Computed values

- Ge₃Si₃N₈ (No. 6), -3% biaxial strain in the (001) plane, other dimensions held: DFT-PBEsol (remark: doubtful) hole mass (harmonic mean over directions) 1.472 m_e
- Ga₂AlSbAs₂ (No. 119): WC (remark: doubtful: the gap is so narrow that the bands may be inverted) hole mass (harmonic mean over directions) 0.060 m_e
- TaNb₂VO₁₀ (No. 6), at 6 GPa: DFT-PBE hole mass (harmonic mean over directions) 2.322 m_e
- rock-salt AgBr (Fm-3m): GFN1-xTB (tight binding) (remark: doubtful) hole mass (harmonic mean over directions) 0.694 m_e; vs experimental value: hole mass 0.79 m_e (single crystal, polaron mass; one of two values from band anisotropy, cyclotron resonance)
- tetragonal K2SnCl6 (P4/mnc), +3% uniaxial strain along [001], other dimensions held: DFT (LDA) (remark: doubtful) hole mass (harmonic mean over directions) 2.444 m_e
- GeZrTi₂O₈ (No. 44), on the lattice of HfZrTi2O8: LAK hole mass (harmonic mean over directions) 2.194 m_e
- double perovskite cesium sodium indium chloride, +0.8% biaxial strain in the (001) plane: GLLB-SC (remark: doubtful) hole mass (harmonic mean over directions) 1.965 m_e
- NaLiTaNbO₆ (No. 5), -1% biaxial strain in the (100) plane: DFT-PBE hole mass (harmonic mean over directions) 2.012 m_e, energy relative to the unstrained cell 1.482 meV/atom, mean in-plane stress, positive in tension -1.463 GPa
- 4H-germanium carbide, +1% biaxial strain in the (0001) plane: LDA+SOC hole mass (harmonic mean over directions) 0.402 m_e
- cubic perovskite calcium hafnate (No. 221), at 12 GPa: DFT (LDA) (remark: doubtful) hole mass (harmonic mean over directions) 1.158 m_e
- Pb₂WO₅ (No. 12): DFT-PBE hole mass (harmonic mean over directions) 2.223 m_e
- CaSO₄ (calcium sulphate) (No. 216), +1% uniaxial strain along [111]: RPBE (remark: doubtful) hole mass (harmonic mean over directions) 4.209 m_e
- anti-Ruddlesden-Popper Sr₄P₂O: DFT-PBE hole mass (harmonic mean over directions) 0.626 m_e
- hexagonal barium titanium oxide (No. 194): DFT-PBE hole mass (harmonic mean over directions) 2.602 m_e
- W₃MoS₈ (No. 25): GFN1-xTB (tight binding) hole mass (harmonic mean over directions) 0.754 m_e
- tetragonal germanium oxide: DFT-PBEsol hole mass (harmonic mean over directions) 1.267 m_e
- AuGaF₄ (No. 65): PBE+D3(BJ) (remark: doubtful: the gap is so narrow that the bands may be inverted) hole mass (harmonic mean over directions) 1.987 m_e
- InGaP2 (Pmn21), -1% uniaxial strain along [100]: DFT-PBEsol hole mass (harmonic mean over directions) 0.175 m_e, energy relative to the unstrained cell 0.811 meV/atom, uniaxial stress, positive in tension -1.093 GPa
- HfZrSi₂O₈ (No. 119), +2.4% uniaxial strain along [100]: DFT-r2SCAN hole mass (harmonic mean over directions) 2.277 m_e
- InGa5P6 (R3): PBEsol+D3 hole mass (harmonic mean over directions) 0.242 m_e
- MgZn₄O₅ (No. 160): DFT-PBE hole mass (harmonic mean over directions) 0.582 m_e
- PbSiO3 (Pm-3m), -0.8% biaxial strain in the (111) plane: WC hole mass (harmonic mean over directions) 0.476 m_e
- Sb₂PAsS₆ (No. 8): PBE+D3(BJ) hole mass (harmonic mean over directions) 0.757 m_e
- InGaS₂ (No. 160): r2SCAN+D4 hole mass (harmonic mean over directions) 0.357 m_e